Calculated properties

Calculations on Nb2O4(TeO3) (P212121) with r2SCAN yield a high-frequency dielectric constant of 5.19.
Calculations on CsZnTaTe4 (I-4) with r2SCAN yield a high-frequency dielectric constant of 5.81, a minimum optical vibrational frequency of 27 cm^-1, an ω_max(Γ) with LO–TO splitting of 232 cm^-1 and a local-mode frequency of cesium with the rest of the lattice clamped of 38 cm^-1.
Calculations on HfCl4 (hafnium chloride) (P2/c) with r2SCAN yield a high-frequency dielectric constant of 3.17.
Calculations on Pb2SnI2Cl4 (R-3m) with r2SCAN yield a high-frequency dielectric constant of 4.92.
Calculations on CPN3 (R-3c) with HSE06 yield a high-frequency dielectric constant of 6.43, a min ω_opt(Γ) of 443 cm^-1 and an ω_max(Γ) with LO–TO splitting of 1592 cm^-1.
With r2SCAN, we obtain for BaSrTi2O6 (barium strontium titanium oxide) (R3m) a high-frequency dielectric constant of 5.38, a min ω_opt(Γ) of 102 cm^-1, an ω_max(Γ) with LO–TO splitting of 805 cm^-1 and an average frequency of the IR-active modes of 153 cm^-1. In the lab, Ba0.5Sr0.5TiO3 (alloy, Pm-3m) shows an electronic permittivity of 5.48 (298 K, square of refractive index, film deposited at 50% OMR, refractive index squared).
With r2SCAN, we obtain for Hf2SiO6 (Imm2) a high-frequency dielectric constant of 4.12, a min ω_opt(Γ) of 106 cm^-1, an ω_max(Γ) with LO–TO splitting of 1028 cm^-1 and an average frequency of the IR-active modes of 258 cm^-1.
Calculations on LuOCl (R-3m) with r2SCAN yield a high-frequency dielectric constant of 3.47.